Computed values

Crystal & System & Functional & Remark & Frequency of the lowest phonon-scattering resonance, sharp or broad, determined from scattering phase shifts [THz] \\
\hline
4H-SiC & Ni interstitial (Ni_i), 4H structure, charge-neutral & PBEsol (partly with r2SCAN force constants) + T-matrix & not checked against measurements; from a small supercell, whose images affect the defect strongly & 4.9 \\